crystal  method  stretched B-H bond length in the TS geometry (bond breaking) [Å]  imaginary frequency of the transition state (magnitude, rigid slab) [cm^-1]  q_ads(TS), net Bader charge [e]  ZPE correction to E_a,fwd [eV]
surface step BHOC(CF3)(CHC(CF3)(O))* → BOC(CF3)(CHC(CF3)(O))* + H* on the Ir(211) surface  rev-vdW-DF2  1.26  485  -0.16  -0.07